Calculated properties

| Crystal | Symmetry | Case | Functional | Remark | Result | observed |
|---|---|---|---|---|---|---|
| wurtzite BP | - | -2% (0001) biaxial strain | PBEsol on HSE06 bands + SOC | doubtful | μn (directional avg., T = 300 K) 3602 cm²/(V s); electron mobility (strain-plane average, 300 K) 2905 cm²/(V s); electron drift mobility at 300 K, perpendicular to the strain plane 4997 cm²/(V s); direction-averaged hole drift mobility at 300 K 1975 cm²/(V s); μp (∥ strained plane, avg., 300 K) 2159 cm²/(V s) | unstrained BP (sphalerite, low-temperature, F-43m): hole mobility 70 cm²/(V s) (298 K); unstrained BP (zincblende, F-43m): electron mobility 120 cm²/(V s) |
| barium calcium arsenide BaCaAs₂ | P6̄m2, #187 | - | PBEsol on HSE06 bands + SOC | - | μn (directional avg., T = 300 K) 161.5 cm²/(V s); ab-plane electron mobility μe at T = 300 K 82.32 cm²/(V s); electron mobility along the c axis at 300 K 319.8 cm²/(V s); direction-averaged hole drift mobility at 300 K 43.65 cm²/(V s); μh in the basal plane at 300 K 41.37 cm²/(V s); out-of-plane (c-axis) hole mobility at 300 K 48.22 cm²/(V s) | - |
| PbCdSSe | P3m1, #156 | - | PBEsol on HSE06 bands + SOC | - | μn (directional avg., T = 300 K) 101.4 cm²/(V s); ab-plane electron mobility μe at T = 300 K 142.4 cm²/(V s); electron mobility along the c axis at 300 K 19.45 cm²/(V s) | - |
| ZnSiN2 | R3m | -1.5% biaxial strain in the (10-10) plane | PBEsol on HSE06 bands + SOC | - | μn (directional avg., T = 300 K) 330.4 cm²/(V s); electron mobility (strain-plane average, 300 K) 276.8 cm²/(V s); electron drift mobility at 300 K, perpendicular to the strain plane 437.6 cm²/(V s); direction-averaged hole drift mobility at 300 K 80.35 cm²/(V s); μp (∥ strained plane, avg., 300 K) 94.21 cm²/(V s); μh (300 K, perpendicular to the strained plane) 52.62 cm²/(V s) | - |